DFT results

According to one-shot HSE06 on r²SCAN+rVV10 orbitals and geometries, a freestanding Hf<sub>0.5</sub>Zr<sub>0.5</sub>O<sub>2</sub> membrane with (001) faces and 6 cation layers, derived from the antipolar orthorhombic Pbca polymorph (indexed on a 10.0 × 5.2 × 5.1 Å cell, Hf and Zr in alternate planes, with 2 HF taken up on each face per 53 Å² cell) (remark: not checked against measurements; the bare film is only metastable) has an energy of adsorption on the initially bare film, per HF (negative when energetically favoured) of -2.721 eV.

According to HSE06 on r²SCAN+rVV10 geometries, a free-standing (100) film of 6 cation layers cut from cubic (Fm-3m) ZrO2 (with 1 H2O taken up on each face per 26 Å² cell) (remark: the same calculation in r2SCAN+rVV10 missed its lab check; the film left that phase as it relaxed, and what it became depends on the search; the bare film was held to its symmetry) has an energy of adsorption on the initially bare film, per H<sub>2</sub>O (negative when energetically favoured) of -3.624 eV.